First-principles data

When a CdS$_{3}$Zn$_{2}$(11$\bar{2}$0) slab [R3m, #160] (5.8 Å thick layer) is calculated with HISS, the theoretical band-gap energy is 3.83 eV.
When Ga substituting for Sn (site 1 of 2) in SrCaSn2Te4 [P2/m] (1 in 8) is calculated with DFT (r2SCAN), the theoretical maximum bandgap in the neighbourhood of the Fermi energy is 1.442 eV and the theoretical highest occupied to lowest unoccupied eigenvalue gap is 0.000 eV.
We ran vdW-DF-C09 on ordered W$_{0.5}$Mo$_{0.5}$S$_{0.5}$Te$_{0.5}$Se [Cm, #8] and found that its m$_{h}$* (harmonic average over directions) is 1.337 m₀.
We ran SOGGA11 on a neutral zirconium-on-tin antisite defect (site 3 of 5) in Ni$_{5}$ScSn$_{5}$Zr$_{4}$ [R3m, #160] (supercell size: 45 atoms) (remark: doubtful: the average over energy may be far from the value at the Fermi level itself, and can even change the other way) and found that its average DOS within approximately ±0.4 eV of the Fermi level is 0.442 states/eV per atom.